Calculated properties

At the DFT-r2SCAN level, interstitial Mg in bixbyite In2O3 (Ia-3) (charge +2) shows a distance from Mg to In (the 2nd to 4th nearest In) of 2.66 Å and a stretching force constant between Mg and In (the 2nd to 4th nearest In) of 5.7 eV/Å².